DFT results

Calculations on a vacant Sr site in tetragonal CaO$_5$Sr$_4$ (I4/m) (in the growth environment that most promotes this defect) with r²SCAN with HSE06 band edges yield a formation energy with the Fermi level at midgap of 0.44 eV.
With r²SCAN+rVV10 with HSE06 band edges, we obtain for a Pr atom occupying a Cu lattice site in tetragonal AlCuSe$_4$Sn (I$\bar{4}$) (in the growth environment that most promotes this defect) (remark: further charges may be stable) a formation energy with the Fermi level at midgap of 2.88 eV.